Simulation summary

At the r²SCAN level, an O atom (bonded to 1 In and 3 Zn; 3.22 Å from the defect) at interstitial H (charge -1; as H on metal; nearest metals Zn at 1.6 Å, Zn at 1.7 Å, In at 2.8 Å, Zn at 2.8 Å and Zn at 3.3 Å) in non-crystalline In-Zn oxide of metal composition In:Zn = 1:2 (remark: such values missed their lab check; a learned potential made the glass; usually not the lowest form at this charge) shows a ¹⁷O C_Q of 2.80 MHz and an asymmetry ηQ of the quadrupole coupling tensor of 0.83.
According to r²SCAN, an O atom (bonded to 3 Ga at 1.86 to 1.97 Å) in non-crystalline In-Ga oxide of metal composition In:Ga = 1:2 (quenched sample no. 6, free of defects) (remark: such values missed their lab check; a learned potential made the glass) has a ¹⁷O C_Q of 5.43 MHz and an asymmetry ηQ of the quadrupole coupling tensor of 0.34.